low-density a-InGaZnO4 model with ρ = 5.53 g·cm⁻³, Zn atom (with a share of the trapped electrons; neighbours O at 1.97, 2.17 and 2.19 Å; nearest metal Zn at 2.43 Å; 3.58 Å from the defect) at interstitial H (charge -1; as a hydroxyl; nearest metals Zn at 2.6 Å, In at 2.8 Å, Ga at 2.9 Å, Ga at 2.9 Å and In at 3.1 Å) | HSE06 on r2SCAN geometries (remark: such values missed their lab check; a learned potential made the glass; it may ionize in a larger cell; metals trap two of the electrons, and in HSE06 such forms are almost never as stable as charge +1) | quadrupole coupling C_Q of ⁶⁷Zn: -28.9 MHz | field-gradient asymmetry η: 0.22